Computed values

r²SCAN predicts that Ac$_{2}$O$_{3}$ (Cmcm) has a heat of formation of -3.59 eV per atom.

AMSET without the carriers' screening of phonons (r²SCAN's bands fitted to HSE06's, with spin-orbit coupling) predicts that Zr10Co9CuSn2Bi8 (P-4) (temperature: 900, bands: hse06, carriers: electrons, doping: 19) has an electron mobility at 900 K (AMSET) of 10 cm2/V·s, a second-best-axis μ$_{n}$ at 900 K computed with AMSET of 6 cm2/V·s, a polar optical phonon (POP) fraction of intrinsic electron scattering at 900 K of 97 %, a 1/τ$_{POP}$ (electrons, pure crystal, 900 K) of 105.7 per ps, an AMSET carrier mobility at an n-type doping level of 10¹⁹ cm⁻³ and T = 900 K of 9 cm2/V·s and an electrical conductivity at an electron concentration of 10¹⁹ cm⁻³ and 900 K (AMSET) of 14 S/cm.

G0W0 from r²SCAN predicts that SnTi$_{3}$N (Cmcm) (start: r²SCAN) has an excited-electron lifetime at 2 eV from one-shot GW of 3.6 fs, an electron inelastic mean free path λ at 2 eV in the G0W0 approximation of 0.7 nm, a τ$_{h}$ at 2 eV (G₀W₀) of 5.0 fs, an inelastic mean free path (IMFP) of 2 eV holes from G₀W₀ of 1.3 nm and an electron inelastic mean free path λ at 5 eV in the G0W0 approximation of 0.3 nm.

Boltzmann equation in PET-MAD, on a structure that the potential relaxed and DFT didn't predicts that MoW$_{5}$O$_{12}$ (P2$_{1}$2$_{1}$2$_{1}$) (temperature: 300, grain: 50) has a proportion of lattice thermal conductivity due to interband phonon tunnelling at 300 K (Boltzmann transport, machine-learned interatomic potential) of 2.38 %, a relative weight of the four-phonon channel in the scattering of phonons that carry heat, from MLIP-based Boltzmann transport at 300 K of 1.7 %, a MLIP-BTE mean free path Λ$_{50}$ at 50% thermal conductivity accumulation at 300 K of 132.7 nm, a lattice contribution to the a-axis thermal conductivity at 300 K (MLFF + BTE) of 17.13 W/m-K, a phononic thermal conductivity κ$_{ph}$ parallel to the crystallographic b axis at 300 K from the BTE with a machine learning potential (MLP) of 16.55 W/m-K and a κ$_{ph}$ ∥ c (300 K, BTE, ML potential) of 14.28 W/m-K.